When SiH2(NEt2)2 adsorbed on bare β-Si3N4(0001) (coverage 0.67 per nm², reacted: split into SiC8H21N2 (on N and Si) and H (on Si), 1 Si-H bond opened) is calculated with r2SCAN+rVV10 (remark: not checked against measurements; the surface is metastable, as it has a lower form; other products may be lower), the reactive adsorption energy from the gas (negative if exothermic) is -5.37 eV.

When acetic acid adsorbed on GaN(10-10), with one NH2 on each top Ga and one H on each top N (coverage 1.01 per nm², reacted: split into C2H3O2 (unbound) and H (on N), 1 O-H bond opened) is calculated with ωB97M-V//r2SCAN+rVV10 (remark: not checked against measurements; other products may be lower), the reactive adsorption energy from the gas (negative if exothermic) is -1.15 eV.

We ran rev-vdW-DF2//r2SCAN+rVV10 on hexafluoroacetylacetone (enol) adsorbed on bare wurtzite ZnO(10-10) (coverage 0.75 per nm², reacted: split into C5HO2F6 (on Zn) and H (on O), 1 O-H bond opened) (remark: not checked against measurements; other products may be lower) and found that its reactive adsorption energy from the gas (negative if exothermic) is -2.18 eV.

We ran rev-vdW-DF2//r2SCAN+rVV10 on SiH₃(NiPr₂) on a fluorinated bixbyite In₂O₃(111) slab with 3.4 F in bridging sites per nm² (coverage 0.56 per nm², reacted: its Si on 2 O, rearranged, and in the adsorbate 1 Si-H bond opened and 1 N-H bond formed, and in the surface 1 In-F and 1 In-O bonds opened) (remark: not checked against measurements; electrons probably enter the slab's conduction band, so it's sensitive to the cell and method; other products may be lower) and found that its reactive adsorption energy from the gas (negative if exothermic) is -2.55 eV.

When TSA adsorbed on bare AlN(101̄0) (coverage 1.08 per nm², reacted: split into Si3NH7 (on N) and 2 × H (on Al), 2 Si-H bonds opened) is calculated with RPBE-D3//r2SCAN+rVV10 (remark: not checked against measurements; other products may be lower), the reactive adsorption energy from the gas (negative if exothermic) is -4.87 eV.

When Ta(NMe2)5 adsorbed on fluorinated rutile TiO2(110), with 5.2 terminal F and 5.2 bridging F per nm² (coverage 0.87 per nm², reacted: TaC10H30N5F (with F from the surface, unbound), 1 N-N bond formed) is calculated with rev-vdW-DF2//r2SCAN+rVV10 (remark: not checked against measurements; electrons probably enter the slab's conduction band, so it's sensitive to the cell and method; depends on the slab's thickness; the surface is metastable, as it has a lower form; other products may be lower), the reactive adsorption energy from the gas (negative if exothermic) is -1.70 eV.

We ran rev-vdW-DF2//r2SCAN+rVV10 on SiH3(NMe2) adsorbed on zinc-blende ZnS(110), with one H2S for each top Zn, a third of them split into SH and H (coverage 0.82 per nm², reacted: SiC2H10N (with H from the surface, unbound)) (remark: not checked against measurements; the surface is metastable, as it has a lower form; other products may be lower) and found that its reactive adsorption energy from the gas (negative if exothermic) is -0.76 eV.

When H₂O₂ adsorbed on a bare Cu₂O(111) slab (coverage 0.81 per nm², reacted: split into 2 × OH (on Cu), 1 O-O bond opened) is calculated with RPBE-D3//r2SCAN+rVV10 (remark: other products may be lower), the reactive adsorption energy from the gas (negative if exothermic) is -2.88 eV.